[optB86b-vdW] tetragonal Mg2AlSn [No. 139]: resistivity–mean free path product in the basal plane = 7.209 10⁻¹⁶ Ω m², ρλ product along [001] = 9.853 10⁻¹⁶ Ω m²
[LDA] rhombohedral SrNiBr6 [No. 166] (remark: doubtful: it relaxed to a cell whose proportions differ from the given one's by over 8%): elastic stiffness c33 = 76.85 GPa, elastic stiffness c44 = 26.87 GPa, Poisson's ratio from the Hill-averaged bulk and shear moduli = 0.310, polycrystalline longitudinal elastic wave velocity vl = 3.038 km/s, aggregate shear-wave velocity VS = 1.594 km/s, Debye temperature derived from elastic moduli = 179.5 K
[OFR2] tetragonal Nb3Ru [No. 123]: volume = 16.6 Å³/atom
[AM05] rhombohedral SnZrI6 [No. 148]: volume = 40.9 Å³/atom
[r²SCAN] Zr3TiPd2 [Amm2]: DOS near EF (about ±0.4 eV) = 0.704 states/eV per atom, frequency of the highest optical mode at Γ in the computed cell = 245.2 cm⁻¹, enthalpy of mixing ΔH_mix from the I4/mmm end members Zr2Pd and Ti2Pd = 27.32 meV/atom
[HSE12] tetragonal ordered InP0.8Sb0.2 [No. 119], -1% biaxial strain in the (001) plane: theoretical direct band gap = 0.961 eV
[optB88-vdW] cubic ScRhCuSi [No. 216]: volume = 14.6 Å³/atom
[HSE] tetragonal ScZrGa [No. 107]: softest optical mode frequency at q = 0 (negative if unstable) = 152.1 cm⁻¹
[MACE-MPA-0 (machine-learned potential)] tetragonal La3GaO [No. 123] (remark: doubtful: it relaxed to a cell whose proportions differ from the given one's by over 8%): volume = 24.3 Å³/atom
[HISS] orthorhombic N3Cl [No. 36], at 2 GPa: theoretical bandgap energy = 4.37 eV
[r²SCAN] monoclinic LiSnBr3 [No. 11], +1.12% shear strain between [100] and [010] (remark: without LO-TO splitting): top zone-centre optical mode = 329 cm⁻¹
[DSH] tetragonal Ba2LaO3F [No. 129]: theoretical direct band gap = 5.490 eV
[GGA-PBEsol] LiBeAs [P63/mmc] (remark: without LO-TO splitting): top zone-centre optical mode = 479 cm⁻¹
[AM05] monoclinic BaSrRuCdO6 [No. 8]: theoretical bandgap energy = 0.00 eV
[LDA] monoclinic ordered Cs0.5Rb0.5BiF4 [No. 5] (remark: doubtful): hole effective mass (harmonic mean over directions) = 2.182 m_e
[GGA-PBEsol] trigonal RaSr2Se3 [No. 164]: electron effective mass m* = 0.39 m_e
[r²SCAN] cubic MgAuPtAl [No. 216]: ΔHf = -0.72 eV per atom
[MS1] rhombohedral GeSi5C6 [No. 146]: volume = 10.6 Å³/atom
[r²SCAN+rVV10] trigonal RbFeO6Cl [No. 149]: net magnetic moment μ = 0.22 μB per atom
[PET-OMat-S (machine-learned potential)] orthorhombic TaCo2B4 [No. 71]: softest optical mode frequency at q = 0 (negative if unstable) = 159.9 cm⁻¹
[r²SCAN] monoclinic NaSr2AcTe2Se2 [No. 10]: low-frequency dielectric constant = 13.8
[HSE] tetragonal La2CoIrGe2 [No. 115]: theoretical bandgap energy = 0.00 eV
[GGA-PBEsol] orthorhombic ZrSn2 [No. 63]: bulk modulus K = 94 GPa
[GW (G₀W₀@r²SCAN)] CsLi2Cl2I [P21/m]: theoretical direct band gap = 7.494 eV
[r²SCAN] triclinic K3ZnF6 [No. 2] (remark: without LO-TO splitting): top zone-centre optical mode = 455 cm⁻¹
[r²SCAN+D3(BJ)-ATM] tetragonal ordered CuIn0.5Al0.5Te2 [No. 121]: theoretical bandgap energy = 0.66 eV
[PET-OMat-S (machine-learned potential)] rhombohedral ordered In0.75Ga0.25P0.25Sb0.75 [No. 160], at 0.5 GPa: volume = 31.9 Å³/atom
[PET-OMAD-S+D3(BJ) (machine-learned potential)] cubic Ba6ZrSe8 [No. 225]: GH = 21.60 GPa, Hill Young's modulus EH = 54.74 GPa, elastic stiffness c11 = 91.41 GPa, elastic stiffness c12 = 13.14 GPa, elastic stiffness c44 = 14.18 GPa, frequency of the highest optical mode at Γ in the computed cell = 166.6 cm⁻¹
[GGA-PBEsol] orthorhombic Hf3NbCN3 [No. 25]: volume = 11.4 Å³/atom
[r²SCAN+D3(BJ)-ATM] tetragonal HfZrZnIn [No. 139], at 10 GPa: DOS near EF (about ±0.2 eV) = 0.722 states/eV per atom
[GGA-PBEsol] tetragonal RuNiAgAl2 [No. 107], +1.5% biaxial strain in the (001) plane: resistivity ρ at 300 K = 11.6 μΩ-cm
[SOGGA] tetragonal LaTeF [No. 129]: softest optical mode frequency at q = 0 (negative if unstable) = 73.77 cm⁻¹